| Formula | Space group | Case | Functional | Remark | E_f [eV] |
|---|---|---|---|---|---|
| Pb5SnS4Se2 | P-1 | neutral tin on the selenium site, pure-element reservoirs, 24-atom supercell | DFT (PBE) | - | 2.55 |
| CsBi | P21/c | neutral cesium self-interstitial, 32-atom supercell, Cs-rich conditions | PW91 | doubtful: it includes the strain energy of another functional's geometry | 0.34 |
| MgSn3O4 | I4mm | neutral magnesium on the tin site (site 2 of 2), pure-element reservoirs, 32-atom supercell | MACE-MPA-0+D3(BJ) (machine-learned potential) | - | -1.81 |
| pyrite-type CuS2 | - | neutral sulfur self-interstitial, 24-atom supercell, S-rich conditions | DFT (PBE) | - | 2.64 |
| Mg2GeSiO6 | R3 | neutral vacancy on the germanium sublattice, pure-element reservoirs, 40-atom supercell | SevenNet-0 (machine-learned potential) | - | 10.00 |
| In2GaAlP4 | R3m | neutral aluminum on the indium site (site 2 of 2), pure-element reservoirs, 32-atom supercell | DFT (PBEsol) | - | -0.82 |
| CaBe2Ge2 | P4/nmm | neutral vacancy on the germanium sublattice (4-fold site), pure-element reservoirs, 30-atom supercell | MACE-MPA-0 (machine-learned potential) | - | 0.72 |
| GaAl3As4 | Amm2 | neutral gallium self-interstitial, pure-element reservoirs, 64-atom supercell | DFT-LDA | doubtful: it includes the strain energy of another functional's geometry | 2.22 |
| GaAl4As5 | Cm | neutral vacancy on the arsenic sublattice (site 2 of 5), pure-element reservoirs, 30-atom supercell | PBE+D3 | doubtful: it includes the strain energy of another functional's geometry | 3.97 |
| GaAl7As8 | C2/m | neutral aluminum self-interstitial, pure-element reservoirs, 32-atom supercell | SevenNet-0 (machine-learned potential) | - | 1.11 |
| Hf2SnSiO8 | Cmm2 | neutral O vacancy (site 4 of 4), 24-atom cell, from the pure elements | MACE-MPA-0 (machine-learned potential) | - | 4.13 |
| GaAlNAs | P3m1 | neutral vacancy on the nitrogen sublattice (next to 1 Al and 3 Ga), pure-element reservoirs, 32-atom supercell | PET-MAD-S 1.6 (machine-learned potential) | - | 3.05 |
| Ga3Al3PSb5 | P3m1 | neutral vacancy on the gallium sublattice (site 2 of 3), pure-element reservoirs, 36-atom supercell | DFT-LDA | doubtful | 2.03 |
| YB6 | Pm-3m | neutral Y vacancy, 28-atom cell, Y-rich | MACE-MPA-0 (machine-learned potential) | - | 3.54 |
| TiS2 | - | neutral S vacancy in a sheet, 48-atom cell, Ti-rich | DFT (PBEsol) | - | -0.53 |
| GaAlP2 | P-4m2 | neutral P vacancy, 32-atom cell, from the pure elements | PBE+D3 | doubtful: it includes the strain energy of another functional's geometry | 4.11 |
| Sc2Pt3Si2 | Pbam | neutral silicon self-interstitial, pure-element reservoirs, 28-atom supercell | WC | doubtful: it includes the strain energy of another functional's geometry | 2.45 |
| AgCu7O4 | P2/m | neutral copper self-interstitial, pure-element reservoirs, 24-atom supercell | DFT (PBEsol) | - | 1.60 |
| NaLiAg2Cl4 | Pmm2 | neutral Ag-on-Li antisite, 32-atom cell, from the pure elements | r2SCAN meta-GGA | - | 2.73 |
| Pb2SnS2Se | P3m1 | neutral vacancy on the lead sublattice (next to 6 S), referenced to the elemental phases, 24 atoms per supercell, biaxial ε_∥ = +1% in (0001) | RPBE | doubtful: it includes the strain energy of another functional's geometry | 0.90 |
| Hf8C5 | R-3m | neutral hydrogen interstitial, 26-atom supercell, C-rich conditions | DFT (PBE) | - | -0.72 |
| chalcopyrite BeSiAs2 | I-42d | neutral vacancy on the silicon sublattice, pure-element reservoirs, 32-atom supercell | r2SCAN meta-GGA | doubtful: the cell, or its vacuum, may be too small for this result | 2.77 |
| Ag2GaAlSe4 | I-4 | neutral vacancy on the aluminum sublattice, pure-element reservoirs, 32-atom supercell | PET-OMat-S (machine-learned potential) | - | 3.99 |
| PtNi2Cu2Al5 | P3m1 | neutral vacancy on the aluminum sublattice (next to 6 Al, 1 Cu and 4 Ni), pure-element reservoirs, 30-atom supercell | r2SCAN meta-GGA | doubtful: it includes the strain energy of another functional's geometry | 2.68 |
| ZrTi2N3 | P-3m1 | neutral vacancy on the zirconium sublattice, pure-element reservoirs, 24-atom supercell | DFT (PBEsol) | - | 3.20 |
| 2H-GaCuO2 | P63/mmc | neutral hydrogen interstitial, pure-element reservoirs, 32-atom supercell | r2SCAN meta-GGA | - | 0.84 |
| RuNiAl3 | I4mm | neutral vacancy on the ruthenium sublattice, pure-element reservoirs, 25-atom supercell | r2SCAN meta-GGA | - | 2.35 |
| CsLiBr2 | P4/nmm | neutral Br vacancy (6-fold site), 32-atom cell, from the pure elements | RPBE | doubtful: it includes the strain energy of another functional's geometry | 4.87 |
| CsAlBr4 | Pnma | neutral bromine self-interstitial, pure-element reservoirs, 24-atom supercell | PBE+D4 | doubtful: it includes the strain energy of another functional's geometry | 0.33 |
| low cristobalite (SiO2) | - | neutral hydrogen interstitial, 24-atom supercell, O-rich conditions | revPBE | doubtful: it includes the strain energy of another functional's geometry | 2.41 |
| ZrNbCN | R3m | neutral carbon on the nitrogen site, pure-element reservoirs, 28-atom supercell | DFT (PBE) | doubtful: it includes the strain energy of another functional's geometry | 1.25 |
| IrCu2Al3 | Cmmm | neutral Cu-on-Al antisite (8-fold site), 24-atom cell, from the pure elements | PET-MAD-S 1.6 (machine-learned potential) | - | 0.69 |